Calculations on an O atom (bonded to 3 In and 1 Zn; 3.41 Å from the defect) at interstitial H (charge -1; as a hydroxyl; nearest metals In at 2.3 Å, In at 2.5 Å, Zn at 2.5 Å, Zn at 2.6 Å and Zn at 2.7 Å) in amorphous In-Ga-Zn oxide (In:Ga:Zn = 2:1:3) with r²SCAN (remark: such values missed their lab check; a learned potential made the glass; metals trap two of the electrons, and in HSE06 such forms are almost never as stable as charge +1) yield a ¹⁷O QCC (C_Q) of -1.89 MHz and an asymmetry parameter of the nuclear quadrupole interaction of 0.81.